formula  symmetry  case  method  remark  strain energy at 35% tensile strain [meV/atom]
Mo3Al  Pm-3n  Cr3Si-type structure, in tension along [100], other stresses relaxed  r2SCAN  past the first instability in r2SCAN  991.6